Calculated properties

Compound; Case; Functional; Remark; Spin density integrated over the atom's Voronoi cell [electrons]; Atomic s spin population ρs (PAW sphere) [electrons]; PAW-sphere p spin population of the atom [electrons]; d-orbital spin population in the atom's PAW sphere [electrons]
c-silicon; germanium-vacancy complex, charge -1, spin 3/2, about C3v symmetry, nucleus: Ge with 3 Si at 2.44 Å, part of the defect, 3.43 Å from the atom with the most spin; HSE06 hybrid DFT; the ground state is unsure; 0.302; 0.077; 0.106; 0.005